At the r2SCAN level, ordered Sc2Se0.5S2.5 (C2/m) shows an electron occupation of the 3d subshell per scandium atom of 1.6, an electron occupation of the 4p subshell per selenium atom of 4.8, a Se 4p-band center vs. VBM (occupied states) of -3.15 eV, an electron occupation of the 3p subshell per sulfur atom of 4.8 and a S 3p-band center vs. VBM (occupied states) of -2.06 eV. At the r2SCAN level, 2H-Y2Ni7 shows an electron occupation of the 4d subshell per yttrium atom of 2.3, an occupied Y 4d band center relative to the Fermi level of -2.70 eV, an electron occupation of the 3d subshell per nickel atom of 8.8 and an occupied Ni 3d band center relative to the Fermi level of -1.96 eV. At the r2SCAN level, Y4Fe7Ge6 (Im-3m) shows an electron occupation of the 4p subshell per germanium atom of 3.2 and an occupied Ge 4p band center relative to the Fermi level of -2.97 eV. According to r2SCAN, Cs2LiCr(CN)6 (Fm-3m) has an electron occupation of the 2p subshell per nitrogen atom of 3.6 and a N 2p-band center vs. VBM (occupied states) of -2.39 eV. At the r2SCAN level, Y5AlGe5 (Cmcm) shows an electron occupation of the 4d subshell per yttrium atom of 2.1, an occupied Y 4d band center relative to the Fermi level of -2.08 eV, an electron occupation of the 3p subshell per aluminum atom of 2.1, an occupied Al 3p band center relative to the Fermi level of -3.38 eV, an electron occupation of the 4s subshell per germanium atom of 1.3 and an occupied Ge 4s band center relative to the Fermi level of -8.78 eV. According to r2SCAN, Ni5Al (C2/m) has an electron occupation of the 3d subshell per nickel atom of 8.8, an occupied Ni 3d band center relative to the Fermi level of -2.12 eV, an electron occupation of the 3p subshell per aluminum atom of 2.6 and an occupied Al 3p band center relative to the Fermi level of -4.29 eV. At the r2SCAN+rVV10 level, In2RuI8 (C2/m) shows an electron occupation of the 5s subshell per indium atom of 1.1, an In 5s-band center vs. VBM (occupied states) of -6.39 eV, an electron occupation of the 5p subshell per indium atom of 1.6, an electron occupation of the 4d subshell per ruthenium atom of 7.3, a Ru 4d-band center vs. VBM (occupied states) of -1.46 eV and an electron occupation of the 5p subshell per iodine atom of 5.1. According to r2SCAN, Pt5Zn (C2/m) has an electron occupation of the 5d subshell per platinum atom of 9.0, an occupied Pt 5d band center relative to the Fermi level of -3.37 eV, an electron occupation of the 3d subshell per zinc atom of 10 and an occupied Zn 3d band center relative to the Fermi level of -7.25 eV. At the r2SCAN+rVV10 level, Rb2CuRhBr6 (P-3m1) shows an electron occupation of the 4p subshell per bromine atom of 5.5 and a Br 4p-band center vs. VBM (occupied states) of -3.36 eV. According to r2SCAN, FePtAs6 (C2/m) has an electron occupation of the 3d subshell per iron atom of 7.1, a Fe 3d-band center vs. VBM (occupied states) of -2.03 eV, an electron occupation of the 5d subshell per platinum atom of 8.6, a Pt 5d-band center vs. VBM (occupied states) of -5.01 eV, an electron occupation of the 4s subshell per arsenic atom of 1.7 and an As 4s-band center vs. VBM (occupied states) of -11.69 eV. According to r2SCAN, La4PtS7 (C2/m) has an electron occupation of the 5d subshell per lanthanum atom of 1.7, an electron occupation of the 4f subshell per lanthanum atom of 0.2, an occupied La 4f band center relative to the Fermi level of -1.48 eV, an electron occupation of the 5d subshell per platinum atom of 8.6, an occupied Pt 5d band center relative to the Fermi level of -2.65 eV and an electron occupation of the 3p subshell per sulfur atom of 4.7. At the r2SCAN level, MgTi2Ir5B2 (P4/mbm) shows an electron occupation of the 3d subshell per titanium atom of 2.8, an occupied Ti 3d band center relative to the Fermi level of -2.84 eV, an electron occupation of the 5d subshell per iridium atom of 8.0, an occupied Ir 5d band center relative to the Fermi level of -4.07 eV, an electron occupation of the 2p subshell per boron atom of 2.6 and an occupied B 2p band center relative to the Fermi level of -6.00 eV.